DFT results

When the 99Ru Mössbauer parameters of orthorhombic Nb5Ru6Ge in Immm is calculated with r²SCAN, the mean isomer shift δ with respect to metallic ruthenium is -0.10 mm/s.
When the 99Ru Mössbauer parameters of tetragonal Zr3Ru5Si2 in P4/mbm is calculated with r²SCAN, the mean isomer shift δ with respect to metallic ruthenium is -0.25 mm/s.
When the 99Ru Mössbauer parameters of cubic Sc11Ru4 in Fm-3m is calculated with r²SCAN, the mean isomer shift δ with respect to metallic ruthenium is 0.14 mm/s.
We ran r²SCAN on the 99Ru Mössbauer parameters of orthorhombic TaNb6Ru5 in Cmmm and found that its mean isomer shift δ with respect to metallic ruthenium is 0.02 mm/s.
We ran r²SCAN on the 99Ru Mössbauer parameters of orthorhombic Ru2GeAs in Pmc2_1 and found that its mean isomer shift δ with respect to metallic ruthenium is -0.61 mm/s.
When the 99Ru Mössbauer parameters of hexagonal Zr2Ru12Si7 in P-6 is calculated with r²SCAN, the mean isomer shift δ with respect to metallic ruthenium is -0.26 mm/s.
When the 99Ru Mössbauer spectrum of Hf5MoRu4 in P4/mmm is calculated with r²SCAN, the mean isomer shift δ with respect to metallic ruthenium is -0.10 mm/s.
When the 99Ru Mössbauer spectrum of Ru2CuZn in P4mm is calculated with r²SCAN, the mean isomer shift δ with respect to metallic ruthenium is -0.08 mm/s.
When the 99Ru Mössbauer parameters of orthorhombic Zr6Ru5Pt in Immm is calculated with r²SCAN, the mean isomer shift δ with respect to metallic ruthenium is -0.04 mm/s.
When the 99Ru Mössbauer spectrum of Hf4VRu5 in P4/mmm is calculated with r²SCAN, the mean isomer shift δ with respect to metallic ruthenium is -0.08 mm/s.
When the 99Ru Mössbauer parameters of orthorhombic MgTa3Ru4 in Pmmm is calculated with r²SCAN, the mean isomer shift δ with respect to metallic ruthenium is -0.11 mm/s.
When the 99Ru Mössbauer parameters of tetragonal ordered Zr0.2Ti0.8Ru in P4/mmm is calculated with r²SCAN, the mean isomer shift δ with respect to metallic ruthenium is 0.01 mm/s.
When the 99Ru Mössbauer spectrum of NbCoRu2 in Amm2 is calculated with r²SCAN, the mean isomer shift δ with respect to metallic ruthenium is 0.07 mm/s.
We ran r²SCAN on the 99Ru Mössbauer parameters of orthorhombic Nb3NiRu2 in Cmmm and found that its mean isomer shift δ with respect to metallic ruthenium is 0.06 mm/s.
When the 99Ru Mössbauer spectrum of Sc2TaRu3 in Cmmm is calculated with r²SCAN, the mean isomer shift δ with respect to metallic ruthenium is -0.07 mm/s.
When the 99Ru Mössbauer parameters of orthorhombic ScRu6Ga5 in Immm is calculated with r²SCAN, the mean isomer shift δ with respect to metallic ruthenium is -0.53 mm/s.